First-principles data

Q: What does r2SCAN meta-GGA give for H-doped InGaZnO₄ (R3m, 2.78% of O sites substituted, 1.4×10²¹ cm⁻³) (crystal with Ga and Zn in separate layers, periodic array of neutral dopants, site beside 1 Ga and 3 Zn, at the undoped r2SCAN lattice, site symmetry m) (remark: not checked against measurements; the cell's shape limits the site symmetry)?
A: The mean nearest-neighbor distance of H is 2.090 Å, the shortest nearest-neighbor distance of H is 1.889 Å, the longest nearest-neighbor distance of H is 2.674 Å, the displacement of H from the lattice site is 0.38 Å and the mean nearest-neighbor distance of the replaced atom in the undoped host is 1.988 Å.

Task: estimate the r2SCAN meta-GGA result for H-doped InGaZnO₄ (R3m, 6.25% of O sites substituted, 3.1×10²¹ cm⁻³) (crystal with Ga and Zn in separate layers, periodic array of neutral dopants, site beside 1 Ga and 3 Zn, at the undoped r2SCAN lattice, site symmetry 3m) (remark: not checked against measurements).
Answer: mean nearest-neighbor distance of H 2.070 Å, shortest nearest-neighbor distance of H 1.889 Å, longest nearest-neighbor distance of H 2.612 Å, displacement of H from the lattice site 0.36 Å and mean nearest-neighbor distance of the replaced atom in the undoped host 1.988 Å